K2ZnP2O7 (space group P4_2/mnm, No. 136) by r2SCAN (remark: without LO-TO splitting) → top optical phonon 1251 cm⁻¹
Y6Ge3S14 (space group P3, No. 143), electrons in the conduction band by r²SCAN + spin-orbit coupling → highest power factor over relaxation time (300 K) 9.2 ×10¹⁰ W/(m K² s), highest power factor over relaxation time (600 K) 15 ×10¹⁰ W/(m K² s), highest power factor over relaxation time (900 K) 19 ×10¹⁰ W/(m K² s)
Ca11Fe2N10 (space group Cm, No. 8), T = 300 K by r2SCAN → median free path (heat carriers) 19 nm, median speed (heat carriers) 3.0 km/s, median lifetime (heat carriers) 6.4 ps
Mg2NiH4 (space group C2/c, No. 15), mobile holes (h⁺) by HSE06 + spin-orbit coupling → Seebeck coefficient at 600 K (doping 1e+18 per cm³) 755 μV/K, Seebeck coefficient at 600 K (doping 1e+19 per cm³) 557 μV/K, Seebeck coefficient at 600 K (doping 1e+20 per cm³) 360 μV/K, Seebeck coefficient at 600 K (doping 1e+21 per cm³) 175 μV/K
AgBi(SeO4)2 (space group I-4, No. 82) by r2SCAN (remark: signs depend on the cell's orientation) → ions' part of the Pockels coefficient (r13) 6.35 pm/V, ions' part of the Pockels coefficient (r51) 3.78 pm/V, ions' part of the Pockels coefficient (r41) 0.71 pm/V, ions' part of the Pockels coefficient (r63) -0.11 pm/V
Ti2Ge3Si (space group C222_1, No. 20) by r2SCAN → plasma energy 5.0 eV, root mean square Fermi speed 0.66 ×10⁶ m/s, states of both spins at Fermi level 0.33 per eV per atom, electron phonon coupling lambda 0.30, transport electron phonon coupling 0.31, phonon energy below which half of the transport coupling lies 24 meV
SrBi2Te4 (space group R-3m, No. 166), T = 300 K by r²SCAN+rVV10 → lattice thermal conductivity (a) 2.4 W/(m K), lattice thermal conductivity (b) 2.4 W/(m K), lattice thermal conductivity (c) 0.82 W/(m K)
CsAsF6 (space group R-3, No. 148) by r2SCAN → electronic permittivity 2.00, ionic permittivity 2.53, refractive index 1.41, birefringence 0.012, reflectance below the gap 0.029, electronic polarisability 8.10 Å³ per formula unit
CsSnF3 (space group Pnma) by r2SCAN → mean on site force constant (Cs) 34 N/m, mean on site force constant (Sn) 205 N/m, mean on site force constant (F) 73 N/m
CsCu2Br3 (space group Cmcm), holes by HSE06 + spin-orbit coupling → Seebeck coefficient at 600 K (doping 1e+18 per cm³) 664 μV/K, Seebeck coefficient at 600 K (doping 1e+19 per cm³) 466 μV/K, Seebeck coefficient at 600 K (doping 1e+20 per cm³) 273 μV/K, Seebeck coefficient at 600 K (doping 1e+21 per cm³) 100 μV/K
Cu2SiTe3 (space group Cc, No. 9) by r²SCAN+rVV10 and r²SCAN → largest longitudinal e 0.24 C/m², largest longitudinal d 2.9 pC/N, largest shear d 3.9 pC/N, size of hydrostatic d 0.9 pC/N, largest longitudinal g 18.3 mV m/N, largest thickness coupling k2 0.3 %
Ca7NbSi4O17F (space group Pc) by r2SCAN (remark: signs depend on the cell's orientation) → piezoelectric strain coefficient (d31) 0.4 pC/N, piezoelectric strain coefficient (d32) -1.4 pC/N, piezoelectric strain coefficient (d33) 2.2 pC/N, piezoelectric strain coefficient (d35) -0.3 pC/N
Li(NH3)B3H8 (space group Cc, No. 9) by r²SCAN+rVV10 and r²SCAN → strongest Raman line 2506 cm-1, strongest Raman line percent of area 20, strongest Raman line efficiency 130 ×10⁻⁹ per cm per sr, total Raman efficiency 670 ×10⁻⁹ per cm per sr, mean electronic permittivity 2.37
Sc3AsS2 (space group Immm, No. 71) by r2SCAN → plasma energy 5.3 eV, root mean square Fermi speed 0.67 ×10⁶ m/s, states of both spins at Fermi level 0.45 per eV per atom, electron phonon coupling lambda 0.42, transport electron phonon coupling 0.57, phonon energy below which half of the transport coupling lies 20 meV
wurtzite BP, mobile holes (h⁺) by r²SCAN + spin-orbit coupling → Seebeck coefficient at 900 K (doping 1e+18 per cm³) 585 μV/K, Seebeck coefficient at 900 K (doping 1e+19 per cm³) 391 μV/K, Seebeck coefficient at 900 K (doping 1e+20 per cm³) 202 μV/K, Seebeck coefficient at 900 K (doping 1e+21 per cm³) 71 μV/K
MnSbSe2I (space group C2/m, No. 12) by HSE06 → electronic permittivity 9.20, refractive index 3.03, birefringence 0.562, reflectance below the gap 0.254, electronic polarisability 23.6 Å³ per formula unit